Computed values

zinc blende GeSi, Mg_Ge center, ordered host lattice, charge-neutral defect with 2 unpaired electron spins, N_defect = 1 x 10^20 cm^-3; HSE06 (partly with r2SCAN force constants) + T-matrix and Boltzmann transport (remark: the same calculation in r2SCAN missed its lab check; leaves out scattering by the defect's spin or reorientation; the change in the bonds probably reaches beyond the atoms calculated; rough, as its electronic state depends on the k-points; the real, disordered material conducts heat much less well); relative decrease in lattice thermal conductivity κL at 300 K 66 %; additional thermal resistivity at 300 K 15 m K/kW
clean W(110), reaction Ru(EtCp)2 → C14H17Ru* + H* (by C-H scission; Ru(EtCp)2 = bis(ethylcyclopentadienyl)ruthenium) at a full inhibitor layer of acetic acid (bound by AcOH → C2H3O2* + ½ H2; 7.4 per nm²), less one molecule per cell,, 1.48 nm² supercell; r2SCAN+rVV10; reacting C–H bond distance at the saddle point 1.69 Å; reacting H–W bond distance at the saddle point 1.78 Å; reacting C–W bond distance at the saddle point 2.50 Å
saddle point for C migration into the Ir(111) surface, 1.7 carbon atoms nm⁻², on the path linking the energetically preferred shallow (≤ 2.15 Å) and deeper (2.15–4.3 Å) subsurface positions; rev-vdW-DF2; maximum atomic displacement d_max in the host 0.26 Å; energy cost of distorting the host lattice 1.77 eV
OCHNCHC(O)O on Cu(111); rev-vdW-DF2; Bader net charge Q_ads -1.46 e; work function shift on adsorption at 1 adsorbate per 0.9 nm² 0.03 eV; highest-frequency harmonic mode of the adsorbate 3038 cm⁻¹
AlCl3 on F/H-terminated AlN(10-10) (one F atop every surface Al, one H atop every surface N), non-dissociative adsorption, θ = 1.08 nm⁻²; r2SCAN+rVV10 (remark: not checked against measurements); adsorption energy E_ads, with ½ E(Al2Cl6) as the adsorbate reference -0.68 eV
elementary step AlF* → Al* + F* on the Al-terminated (110) surface of Al3Ti; RPBE//rev-vdW-DF2; activation energy from the adsorbed reactant 0.74 eV; ETS relative to the gas-phase reactant -0.91 eV
NH3 loss from the weakly bound gas-phase complex BH2(NH3)⁻ to give BH2⁻; ωB97M-V//ωB97X-D3(BJ) (remark: not checked against measurements; a ground state's spin is unsure); dissociation energy at 0 K 2.70 eV
F-terminated Si(100)-(2×1) (one F per dimer atom), surface Si atom (bonded to 2 F and 2 Si; 1.5 Å below the adsorbate-free surface's top heavy atom) beside intact adsorbed MoO2Cl2, θ = 0.85 nm⁻²; HSE06 ΔSCF on r2SCAN+rVV10 geometries (remark: its lab check passed, but had no case like this; a bond of the surface opens); EB(Si 2p3/2) (adsorbate-free surface E_vac = 0, calibrated to one experimental line) 107.92 eV; Si 2p3/2 CLS relative to the substrate component 2.20 eV
gaseous ReO3⁺, cation of: rhenium trioxide; ωB97M-V//ωB97X-D3(BJ); multiplicity of the most stable spin state 1
N_O in a-InGaZnO4, O site originally coordinated by Ga (1.84 Å), Zn (1.96 Å) and In (2.19 Å); HSE06 (remark: a learned potential made the glass; not checked against measurements, and a related check on crystals missed; the RPA puts such levels lower in energy; one site in one model; includes a lasting rearrangement of the glass); transition level ε(-/+) measured down from the CBM 0.82 eV
reaction Ni(iPr-amd)* + H* → Ni* + HiPr-amd* on Al/Ni-terminated NiAl(110), HiPr-amd: N,N'-diisopropylacetamidine, iPr-amd: N,N'-diisopropylacetamidinate; optB88-vdW//rev-vdW-DF2 (remark: this method puts whole depositions too far uphill); reaction energy for separately adsorbed reactants and products 0.43 eV
reaction InCl(NH3)(g) + e⁻ → In(NH3)⁺(g) + Cl(g) + 2e⁻; ωB97M-V//ωB97X-D3(BJ) (remark: not checked against measurements); thermochemical threshold Eth(0 K) 9.49 eV
4H-silicon carbide (P6_3mc), (O_C + B_C) complex, lowest-energy structure taken separately for each charge; DD-r2SCAN (remark: not checked against measurements); transition level ε(0/+) measured from the VBM 2.52 eV; rate of change with pressure of ET − EV for the (+1/0) level 17 meV/GPa; pressure dependence of the (+1/0) level depth below EC, d(EC − ET)/dP -14 meV/GPa
isolated system of one neutral ruthenium atom and one neutral gold atom, lowest state found, head-on (180° c.m. scattering), c.m. energies; scalar-relativistic r2SCAN (remark: not checked against measurements); distance of closest approach r0 at E = 1000 eV 0.738 Å; distance of closest approach r0 at E = 3000 eV 0.542 Å
an O vacancy in amorphous Ga-Zn oxide (Ga:Zn = 1:5), 150-atom sample no. 4; HSE06 (remark: a learned potential made the glass; not checked against measurements); Em (long-range, from the deepest site), q = +2 1.49 eV
hcp Ru(0001) with a flat, clean surface, primitive surface cell; r2SCAN (remark: not checked against measurements); interband reflection probability of electrons 0.12
amorphous Si3N4, surface groups: 4.3 NH2/nm² + 4.3 NH/nm², reaction [C2H4S2]H* + MoO2Cl2 → [C2H4S2]MoO2Cl* + HCl at a full inhibitor layer of 1,2-ethanedithiol (bound by ethanedithiol + NH2* → C2H5S2* + NH3; 3.4 per nm²), less one molecule per cell,, 1.16 nm² slab cell, gas phase at 10 Pa; transition-state theory on HSE06-D3(BJ)//r2SCAN+rVV10 (remark: not checked against measurements; its edge-sharing tetrahedra may be unusually reactive; one patch of a glass that a learned potential made; the reference layer relaxed to a lower form; the slab has a lower form; with estimated vibrations); log10 of the net turnover frequency in s⁻¹ at 250 °C, neglecting competing reactions -1.1; log10 of the net turnover frequency in s⁻¹ at 400 °C, neglecting competing reactions -1.0; log10 of the net turnover frequency in s⁻¹ at 550 °C, neglecting competing reactions -0.9
gaseous WO2Me2⁻, doublet, anion of: dimethyldioxotungsten; ωB97X-D3(BJ); q_Hirshfeld(W) 0.50 e; Hirshfeld charge on each O atom -0.49 e; net charge on each methyl ligand from Hirshfeld population analysis -0.26 e; net Hirshfeld spin population at the W site 0.83; Hirshfeld atomic spin population of each O 0.01; Hirshfeld fragment spin population per methyl ligand 0.07
SrMg2Pd (Cmcm), r2SCAN structure, axes a < c < b; r2SCAN + spin-orbit coupling; ballistic conductance per unit area across the (111) plane 0.495 ×10¹⁵ S/m²
ligand loss from Mo(acac)(CH3C(O)CHC(CH2)O)* to give Mo(acac)* and CH3C(O)CHC(CH2)O* on Mo(321), acac: acetylacetonate; harmonic transition-state theory on RPBE//rev-vdW-DF2 (remark: the barrier may be too low, as DFT didn't follow the whole path); 200 °C forward rate constant, log10(k/s⁻¹) -1.2; 300 °C forward rate constant, log10(k/s⁻¹) 1.4; 400 °C forward rate constant, log10(k/s⁻¹) 3.3; log10(k_rev/s⁻¹) at 300 °C, per site at unit coverages -6.2
VSi2 (vanadium disilicide) (P6_222), freestanding [0001]-oriented nanowire, 0.48 nm in diameter,, 9-atom V3Si6 repeat unit; PBEsol on rescaled r2SCAN geometries (remark: this method missed its lab check on elements' work functions; partly reconstructed from the ideal cut); electron work function 4.36 eV
carbon-bridged OSG (SiCOH) with bridging CH2:O = 1:3 (model Si32C16O48H32), one He atom, single-cell bottleneck in a ring containing 7 silicon and 7 oxygen atoms, center-to-nearest-atom distance 2.46 Å in the pristine glass, closest approach 2.52 Å between He and O, evaluated at the transition state; r2SCAN+rVV10 (remark: the glass is a bond-switching model); q_Bader(He) -0.01 e; displacement of the most displaced atom of the amorphous host 0.07 Å; energy cost of deforming the glass 0.01 eV
wurtzite beryllia, Si_Be center, neutral defect, directionally averaged; r2SCAN + T-matrix and Boltzmann transport (remark: this method missed its lab check); critical defect density nc for a 10% loss of lattice thermal conductivity (LTC) at 300 K 4.6e+18 per cm³; critical defect density nc for a 50% loss of lattice thermal conductivity (LTC) at 300 K 5e+19 per cm³
one V atom on free-standing monolayer 1H-TaS2 with one Ta vacancy; RPBE on rev-vdW-DF2 geometries (remark: the same calculation in r2SCAN+rVV10 missed its lab check); Eb at the lowest-energy site, relative to the free atom (positive = bound) 9.75 eV; ΔE at the most stable site, relative to an adatom on the defect-free sheet -5.12 eV